Calculated properties

gas-phase reaction AsH2(NMe2) → AsH + HNMe2 by transition-state theory on ωB97M-V//PBE0-D3(BJ) (remark: not checked against measurements; the products need a change of spin) -> log10 k_uni (s⁻¹) in the high-pressure limit at 200 °C -6.7, log10 k_uni (s⁻¹) in the high-pressure limit at 300 °C -3.2, log10 k_uni (s⁻¹) in the high-pressure limit at 400 °C -0.7
gas-phase reaction Si(NMe2)4 → SiH(NMe2)3 + MeN=CH2 by transition-state theory on CCSD(T)//PBE0-D3(BJ) (remark: not checked against measurements) -> log10 k_uni (s⁻¹) in the high-pressure limit at 200 °C -24.2, log10 k_uni (s⁻¹) in the high-pressure limit at 300 °C -17.7, log10 k_uni (s⁻¹) in the high-pressure limit at 400 °C -13.0
the gas-phase reaction Sc(OiPr)3 → Sc(OH)(OiPr)2 + propene by transition-state theory on CCSD(T)//PBE0-D3(BJ) (remark: not checked against measurements) -> log10 k_uni (s⁻¹) in the high-pressure limit at 200 °C -18.2, log10 k_uni (s⁻¹) in the high-pressure limit at 300 °C -12.7, log10 k_uni (s⁻¹) in the high-pressure limit at 400 °C -8.8
the gas-phase reaction SnMe3(NHMe) → SnHMe3 + HN=CH2 by transition-state theory on r2SCAN-D4//PBE0-D3(BJ) (remark: not checked against measurements) -> log10 k_uni (s⁻¹) in the high-pressure limit at 200 °C -13.6, log10 k_uni (s⁻¹) in the high-pressure limit at 300 °C -9.0, log10 k_uni (s⁻¹) in the high-pressure limit at 400 °C -5.7
gas-phase reaction Zr(OEt)4 → Zr(OH)(OEt)3 + C2H4 by transition-state theory on CCSD(T)//PBE0-D3(BJ) (remark: not checked against measurements) -> log10 k_uni (s⁻¹) in the high-pressure limit at 200 °C -16.8, log10 k_uni (s⁻¹) in the high-pressure limit at 300 °C -11.3, log10 k_uni (s⁻¹) in the high-pressure limit at 400 °C -7.4
gas-phase reaction S(OtBu)2 → S(OH)(OtBu) + Me2C=CH2 by transition-state theory on ωB97M-V//PBE0-D3(BJ) (remark: not checked against measurements) -> log10 k_uni (s⁻¹) in the high-pressure limit at 200 °C -10.1, log10 k_uni (s⁻¹) in the high-pressure limit at 300 °C -5.8, log10 k_uni (s⁻¹) in the high-pressure limit at 400 °C -2.8
gas-phase reaction CaEt2 → CaHEt + C2H4 by transition-state theory on ωB97M-V//PBE0-D3(BJ) (remark: not checked against measurements; the saddle lies below the separated products) -> log10 k_uni (s⁻¹) in the high-pressure limit at 200 °C 4.8, log10 k_uni (s⁻¹) in the high-pressure limit at 300 °C 6.3, log10 k_uni (s⁻¹) in the high-pressure limit at 400 °C 7.4
gas-phase reaction Sn(NiPr2)4 → Sn(NHiPr)(NiPr2)3 + propene by transition-state theory on ωB97M-V//PBE0-D3(BJ) (remark: not checked against measurements) -> log10 k_uni (s⁻¹) in the high-pressure limit at 200 °C -15.9, log10 k_uni (s⁻¹) in the high-pressure limit at 300 °C -10.7, log10 k_uni (s⁻¹) in the high-pressure limit at 400 °C -7.2
gas-phase reaction P(NHtBu)3 → P(NH2)(NHtBu)2 + Me2C=CH2 by transition-state theory on CCSD(T)//PBE0-D3(BJ) (remark: not checked against measurements) -> log10 k_uni (s⁻¹) in the high-pressure limit at 200 °C -18.2, log10 k_uni (s⁻¹) in the high-pressure limit at 300 °C -12.6, log10 k_uni (s⁻¹) in the high-pressure limit at 400 °C -8.7
gas-phase reaction InCl2(O2CH) → InHCl2 + CO2 by transition-state theory on CCSD(T)//PBE0-D3(BJ) (remark: not checked against measurements) -> log10 k_uni (s⁻¹) in the high-pressure limit at 200 °C -4.8, log10 k_uni (s⁻¹) in the high-pressure limit at 300 °C -1.6, log10 k_uni (s⁻¹) in the high-pressure limit at 400 °C 0.7
gas-phase reaction ZnH(OEt) → Zn + EtOH by transition-state theory on ωB97M(2)//PBE0-D3(BJ) (remark: not checked against measurements) -> log10 k_uni (s⁻¹) in the high-pressure limit at 200 °C -16.3, log10 k_uni (s⁻¹) in the high-pressure limit at 300 °C -11.0, log10 k_uni (s⁻¹) in the high-pressure limit at 400 °C -7.3
the gas-phase reaction AlH2(NH2) → AlH + NH3 by transition-state theory on PBE0-D3(BJ) (remark: not checked against measurements) -> log10 k_uni (s⁻¹) in the high-pressure limit at 200 °C -17.8, log10 k_uni (s⁻¹) in the high-pressure limit at 300 °C -12.3, log10 k_uni (s⁻¹) in the high-pressure limit at 400 °C -8.4
gas-phase reaction Ca(NEt2)2 → CaH(NEt2) + EtN=CHMe by transition-state theory on CCSD(T)//PBE0-D3(BJ) (remark: not checked against measurements; the saddle lies below the separated products) -> log10 k_uni (s⁻¹) in the high-pressure limit at 200 °C 2.3, log10 k_uni (s⁻¹) in the high-pressure limit at 300 °C 5.4, log10 k_uni (s⁻¹) in the high-pressure limit at 400 °C 6.6
gas-phase reaction TeH(SH) → Te + H2S by transition-state theory on PBE0-D3(BJ) (remark: not checked against measurements; the products need a change of spin) -> log10 k_uni (s⁻¹) in the high-pressure limit at 200 °C -1.7, log10 k_uni (s⁻¹) in the high-pressure limit at 300 °C 0.9, log10 k_uni (s⁻¹) in the high-pressure limit at 400 °C 2.7
gas-phase reaction SiF3(OtBu) → SiF3(OH) + Me2C=CH2 by transition-state theory on r2SCAN-D4//PBE0-D3(BJ) (remark: not checked against measurements) -> log10 k_uni (s⁻¹) in the high-pressure limit at 200 °C -6.2, log10 k_uni (s⁻¹) in the high-pressure limit at 300 °C -2.6, log10 k_uni (s⁻¹) in the high-pressure limit at 400 °C 0.0
gas-phase reaction GeH3(tBu) → GeH4 + Me2C=CH2 by transition-state theory on ωB97M-V//PBE0-D3(BJ) (remark: not checked against measurements) -> log10 k_uni (s⁻¹) in the high-pressure limit at 200 °C -30.7, log10 k_uni (s⁻¹) in the high-pressure limit at 300 °C -23.0, log10 k_uni (s⁻¹) in the high-pressure limit at 400 °C -17.5
gas-phase reaction GaCl2(NEt2) → GaCl2(NHEt) + C2H4 by transition-state theory on r2SCAN-D4//PBE0-D3(BJ) (remark: not checked against measurements) -> log10 k_uni (s⁻¹) in the high-pressure limit at 200 °C -17.0, log10 k_uni (s⁻¹) in the high-pressure limit at 300 °C -11.6, log10 k_uni (s⁻¹) in the high-pressure limit at 400 °C -7.8
gas-phase reaction TeHMe → Te + CH4 by transition-state theory on CCSD(T)//PBE0-D3(BJ) (remark: not checked against measurements; the products need a change of spin) -> log10 k_uni (s⁻¹) in the high-pressure limit at 200 °C -5.6, log10 k_uni (s⁻¹) in the high-pressure limit at 300 °C -2.3, log10 k_uni (s⁻¹) in the high-pressure limit at 400 °C 0.0
gas-phase reaction V(NEtMe)4 → VH(NEtMe)3 + MeN=CHMe by transition-state theory on r2SCAN-D4//PBE0-D3(BJ) (remark: not checked against measurements) -> log10 k_uni (s⁻¹) in the high-pressure limit at 200 °C -9.1, log10 k_uni (s⁻¹) in the high-pressure limit at 300 °C -5.3, log10 k_uni (s⁻¹) in the high-pressure limit at 400 °C -2.5
the gas-phase reaction Te(OMe)2 → TeH(OMe) + HCHO by transition-state theory on CCSD(T)//PBE0-D3(BJ) (remark: not checked against measurements) -> log10 k_uni (s⁻¹) in the high-pressure limit at 200 °C -7.9, log10 k_uni (s⁻¹) in the high-pressure limit at 300 °C -4.2, log10 k_uni (s⁻¹) in the high-pressure limit at 400 °C -1.6
gas-phase reaction Ga(NHMe)3 → GaH(NHMe)2 + HN=CH2 by transition-state theory on ωB97M-V//PBE0-D3(BJ) (remark: not checked against measurements) -> log10 k_uni (s⁻¹) in the high-pressure limit at 200 °C -9.8, log10 k_uni (s⁻¹) in the high-pressure limit at 300 °C -5.8, log10 k_uni (s⁻¹) in the high-pressure limit at 400 °C -3.0
gas-phase reaction SeH(OMe) → Se + MeOH by transition-state theory on CCSD(T)//PBE0-D3(BJ) (remark: not checked against measurements; the products need a change of spin) -> log10 k_uni (s⁻¹) in the high-pressure limit at 200 °C -5.3, log10 k_uni (s⁻¹) in the high-pressure limit at 300 °C -2.1, log10 k_uni (s⁻¹) in the high-pressure limit at 400 °C 0.2
gas-phase reaction TiHBr3 → TiBr2 + HBr by transition-state theory on PBE0-D3(BJ) (remark: not checked against measurements; the saddle lies below the separated products; the functionals disagree widely; the products need a change of spin) -> log10 k_uni (s⁻¹) in the high-pressure limit at 200 °C -7.7, log10 k_uni (s⁻¹) in the high-pressure limit at 300 °C -3.8, log10 k_uni (s⁻¹) in the high-pressure limit at 400 °C -1.1
gas-phase reaction ZnMe(O2CH) → ZnHMe + CO2 by transition-state theory on PBE0-D3(BJ) (remark: not checked against measurements) -> log10 k_uni (s⁻¹) in the high-pressure limit at 200 °C -1.4, log10 k_uni (s⁻¹) in the high-pressure limit at 300 °C 1.3, log10 k_uni (s⁻¹) in the high-pressure limit at 400 °C 3.1